Calculated properties

amorphous SiO2 carrying chemisorbed O-Mo(PhEt)(PhEt·H)* (from Mo(PhEt)2 + O-H*, H added to one PhEt), 4.1 OH per nm², reaction Mo(PhEt)(PhEt·H)* + H2 → MoH(PhEt)(PhEt·H)* + H* (with that H on an atom that held the fragment, and then MoC16H22 leaves to the gas), 1.45 nm² cell
functional: rev-vdW-DF2//r2SCAN+rVV10
remark: not checked against measurements; one patch of a glass that a learned potential made; the precursor's own reaction is doubtful; the slab has a lower form
energy change of reaction from isolated reactants to adsorbed products: -0.08 eV
ΔEr for non-interacting reactants going to non-interacting products: 1.19 eV
product desorption energy: 1.27 eV

amorphous HfO2 with 6.7 OH per nm², Hf(NO3)4 adsorbed on a full inhibitor layer of acetic acid (bound by AcOH + OH* → C2H3O2* + H2O; 6.7 per nm²), 1.19 nm² cell
functional: transition-state theory on HSE06-D3(BJ)//r2SCAN+rVV10
remark: not checked against measurements; one patch of a glass that a learned potential made; with estimated vibrations
activation energy of non-dissociative desorption at 250 °C (Arrhenius): 1.53 eV
log10[k_des,mol (s⁻¹)] at 150 °C: 1.6
log10[k_des,mol (s⁻¹)] at 250 °C: 5.1
log10[k_des,mol (s⁻¹)] at 350 °C: 7.4